hexagonal gallium(III) nitride, complex formed by a Be dopant on a Ga site and a Mg dopant on a Ga site (Be_Ga–Mg_Ga), charge -1, spin 1/2, about C1 symmetry, nucleus: Ga with 4 N at 1.94 to 1.96 Å, 1.96 Å from the atom with the most spin | r²SCAN on HSE06 geometries | e²qQ/h for ⁶⁹Ga: 5.73 MHz | local spin population from Voronoi analysis: -0.007 electrons